{"formula": "hafnium zirconate (HfZrO4)", "sg": "Pc, monoclinic", "case": "vacancy–vacancy complex (V_Hf–V_O), polar orthorhombic phase, Hf and Zr in alternate (001) planes, charge -1, spin 1/2, on the O site with 2 Hf and 1 Zr at a mean 2.11 Å, about C1 symmetry, nucleus: Zr with 7 O at 2.04 to 2.29 Å, 2.1 Å from the atom with the most spin", "xc": "PBEsol on HSE06 geometries", "remark": "this charge is never the stable one", "C_Q(⁹¹Zr) [MHz]": -26.2, "spin density integrated over the atom's Voronoi cell [electrons]": -0.012}
{"formula": "monoclinic zirconium(IV) oxide", "sg": "P2_1/c, monoclinic", "case": "carbon substitutional on oxygen, charge +3, spin 1/2, on the O site with 3 Zr at a mean 2.09 Å, about C1 symmetry, nucleus: Zr with 7 O at 2.09 to 2.23 Å, 2.92 Å from the atom with the most spin", "xc": "r2SCAN on HSE06 geometries", "C_Q(⁹¹Zr) [MHz]": 26.5, "spin density integrated over the atom's Voronoi cell [electrons]": 0.010}